First-principles data

linear response in LDA run on In4SbTe3 (I4/mmm) finished: max. Stoner factor = 0.23
r2SCAN+rVV10 run on SbSe2 (P-3m1) finished: volume = 26.5 Å³ per atom
r2SCAN+U with the gap of HSE06, with independent particles run on Ca2Fe7O11 (C2/m) finished: 365 nm k value of the film = 0.49, refractive index n of the film at 365 nm = 2.73
r2SCAN run on Sc3TaN4 (P2/c) finished: mass density = 7.01 g/cm³, energy relative to competing phases = 40 meV per atom, cohesive energy Ec = 6.89 eV atom⁻¹, Fermi-level density of states = 0.26 per eV per atom
linear response in r2SCAN run on ThAuSi (P-6m2) finished: electron-phonon coupling constant λ (r2SCAN) = 1.17
r2SCAN+rVV10 run on marcasite-type FeP2 (Pnnm) finished: calculated bandgap = 0.67 eV; vs lab value: band gap = 0.37 eV
HSE06 run on Er2GaS (Cmcm) (remark: 4f levels left out) finished: calculated bandgap = 0.00 eV
r2SCAN+rVV10 run on Bi2InTe4(0001) surface (R-3m) finished: surface formation energy = 0.17 J/m2
HSE06 with spin-orbit coupling where it matters, at 300 K run on Si2Se (Cmcm) finished: m*_DOS,e (HSE06) = 0.88 m₀
r2SCAN+rVV10 run on Y4Te3Se2S2 (C2/m) finished: net magnetization = 0.00 μ_B/atom
r2SCAN run on CsCl-type RhZn(110) surface finished: surface formation energy = 1.89 J/m2
Boltzmann equation in r2SCAN run on Mg3ZnS4 (Pmn21), temperature: 300 finished: average lattice thermal conductivity at 300 K from the Boltzmann transport equation with r2SCAN = 14.03 W m-1 K-1, 300 K lattice thermal conductivity (LTC) in the lowest-κ direction from r2SCAN Boltzmann transport calculations = 12.61 W m-1 K-1, ratio of maximum to minimum directional lattice thermal conductivity at 300 K from the Boltzmann transport equation with the r2SCAN functional = 1.17, mean phonon Γ/ω (r2SCAN, 300 K) = 0.8 %, proportion of κL due to wave-like phonon tunnelling at 300 K (Boltzmann equation, r2SCAN) = 1.40 %
r2SCAN run on Th5Pd2(11-1) surface (C2/c) finished: surface formation energy = 1.17 J/m2
r2SCAN+rVV10 run on SrZnSb2 (P4/nmm) finished: ΔHf = -0.69 eV atom⁻¹
HSE06+D3 run on KH2PO3S (Cm) finished: calculated Eg (direct) = 6.22 eV, mass density = 2.28 g/cm³, energy relative to competing phases = -16 meV per atom
r2SCAN+rVV10 run on AgCu2AsTe4(213) surface (I-4) finished: surface formation energy = 0.42 J/m2
r2SCAN, of the electrons alone, at long wavelengths run on BaSr3Zr4O12 (Pm) finished: optical birefringence = 0.010, refractive index n = 2.076
G₀W₀@r2SCAN (with r2SCAN's spin-orbit coupling added) run on Ba3Sc4O9 (R-3) finished: calculated direct QP gap (G₀W₀+SOC) = 5.98 eV, calculated direct QP gap minus fundamental QP gap (G_0W_0, SOC included) = 0.23 eV
Meep, on r2SCAN+U with the gap of HSE06 run on CuFe2V3O12 (P-1) finished: ER of the wire-grid polarizer (WGP) at 193 nm = 35.7 dB, wire-grid transmittance T at λ = 193 nm = 29 %
r2SCAN run on Ti3GaN (Cmcm) finished: ρ(300 K) = 30.1 micro-ohm cm
r2SCAN+DMFT at 600 K with no U on the anions, paramagnetic, from the conductivity under 0.5 eV run on Ag2CrO2 (P-3m1) finished: DMFT plasma energy from the partial conductivity sum rule with a cutoff of 0.5 eV = 3.77 eV
Boltzmann equation in r2SCAN run on Cu2CdGeTe3S (Cm) finished: proportion of κL due to wave-like phonon tunnelling at 300 K (Boltzmann equation, r2SCAN) = 1.75 %, ratio of maximum to minimum directional lattice thermal conductivity at 300 K from the Boltzmann transport equation with the r2SCAN functional = 1.26, 300 K lattice thermal conductivity (LTC) in the lowest-κ direction from r2SCAN Boltzmann transport calculations = 3.36 W m-1 K-1, r2SCAN Boltzmann-equation mean phonon linewidth relative to frequency at 300 K = 2.06 %, isotropic average of the lattice thermal conductivity at 300 K at the r2SCAN level = 3.8 W m-1 K-1
phonons at Γ and the response to a field (r2SCAN+rVV10) run on ZnAl2Se2S2 (C2) finished: zero-frequency dielectric constant ε(0) given to AMSET = 7.9, effective polar phonon frequency in energy units = 41 meV
r2SCAN+U run on GaMoO3 (C2/c) finished: shear modulus = 42 GPa, tensile modulus = 116 GPa
strained cells' stresses (r2SCAN+U) run on Al2MoO6 (P42/mnm) finished: longitudinal modulus used as AMSET input = 417 GPa
r2SCAN run on SrRhCd2(010) surface (Cmcm) finished: surface formation energy = 0.66 J/m2
r2SCAN run on Nb3NiSi3 (C2/m) finished: bandwidth of hyperbolic dispersion = 0.00 eV, C* (CIE L*C*h) = 3, CIE 1976 lightness (L*) = 76, redness (a*) = 1, CIE 1976 colour parameter b* = 3, smallest eigenvalue of the plasma frequency tensor = 2.49 eV
strained cells' levels (r2SCAN, without spin-orbit coupling) run on trigonal Y2O2S finished: electron deformation potential = 0.7 eV
r2SCAN run on svabite (Ca5(AsO4)3F) finished: electron effective mass for density of states calculations = 0.50 m₀, density of states effective mass of holes mdh = 17.63 m₀, smallest splitting between the lowest and next conduction bands near the conduction band minimum = 1.43 eV, minimum directional electron effective mass = 0.48 m₀, largest principal value of the conduction-band effective mass tensor = 0.56 m₀, energy separation between the CBM and the opposite-spin conduction band edge = 0.00 eV
r2SCAN with the coupling to phonons run on SrNi2Si2N (I4/mmm) finished: Sommerfeld constant from r2SCAN with any spin-orbit coupling correction included = 5.81 mJ/(mol K²)
PBE0 run on Sr2HfO4 (P42/ncm) finished: low-frequency dielectric constant = 19.6
r2SCAN+rVV10 run on Pt4SeS3 (P-4m2) finished: r2SCAN-BTE κl ∥ a at 300 K = 49.31 W m-1 K-1, κL along b at 300 K (r2SCAN, phonon BTE) = 49.31 W m-1 K-1, κph ∥ c (300 K, BTE, r2SCAN) = 35.59 W m-1 K-1, r2SCAN BTE mean free path Λ50 at 50% thermal conductivity accumulation at 300 K = 146.7 nm, direction-averaged phonon thermal conductivity of the isotopically pure crystal at 300 K from the Boltzmann transport equation with r2SCAN = 45.77 W m-1 K-1, fractional four-phonon contribution to the inverse lifetime of heat-carrying phonons at 300 K from Boltzmann transport theory at the r2SCAN level = 7.4 %